Crystal; Symmetry; Functional; Bulk modulus B [GPa]
YFe₂Co₅B₂; Cmmm; DFT (r2SCAN); 189
Sc2RhGa; Fm-3m; DFT (r2SCAN); 116
SrAcS2; R-3m; DFT (r2SCAN); 64
BaCu2TiS4; P2221; r2SCAN+rVV10; 46